Calculated properties

[r²SCAN+U] BaCuO₂ (barium cuprate) [Cmcm, #63]: mean atomic volume = 16.5 A^3/atom
[r²SCAN] CuAuSe₃ (copper gold selenide) [C2/c, #15]: mean atomic volume = 24.6 A^3/atom
[r²SCAN] LaZnC [C2/m]: mean atomic volume = 20.4 A^3/atom
[r²SCAN] double perovskite La₂MgMnO₆: mean atomic volume = 11.7 A^3/atom